With r²SCAN, we obtain for Ba9Mg4N [I4/m] a g(E_F) of 0.76 per eV per atom.

Calculations on orthorhombic Ni6B2P [Immm] with r²SCAN yield a Ni 3d orbital occupancy per atom of 8.8, a DOS-weighted average of E − E_F over occupied Ni 3d states of -2.43 eV, a B 2p orbital occupancy per atom of 2.8, a DOS-weighted average of E − E_F over occupied B 2p states of -5.57 eV, a P 3p orbital occupancy per atom of 3.7 and a DOS-weighted average of E − E_F over occupied P 3p states of -6.28 eV.

With r2SCAN+U, we obtain for Na4Fe2O5 [P21/c] a C46 of -8.6 GPa.

With r2SCAN+U, we obtain for triclinic Bi2MnPd3O8 [P-1] a C45 of 15.3 GPa, a C46 of 8.7 GPa and a C56 of 0.3 GPa.

Calculations on Ruddlesden–Popper Ba3Sn2O7 with r²SCAN yield a C11 of 231 GPa, a C12 of 68.9 GPa, a C13 of 76.8 GPa, a C33 of 221 GPa, a C44 of 56.0 GPa and a C66 of 81.9 GPa.

Calculations on Li3CuSe2 [Ibam] with r²SCAN yield a conduction-band density-of-states effective mass of 0.49 mₑ, a conduction band effective density of states N_c at room temperature of 8.5e+18 cm^-3, an energy separation to the next conduction band of 0.44 eV, a m_h of 1.2 mₑ, a hole density-of-states effective mass of 1.5 mₑ and an effective density of states in the valence band at room temperature of 4.7e+19 cm^-3.

With r²SCAN, we obtain for tetragonal Pd7ZnSb2As2 [I4/mmm] a R at λ = 450 nm of 61 %, a R at λ = 550 nm of 65 %, a R at λ = 633 nm of 68 % and a R at λ = 650 nm of 69 %.

Calculations on monoclinic C7H6BNO3 [P21/c] with r2SCAN+rVV10 yield a CBM effective mass of 4.70 mₑ.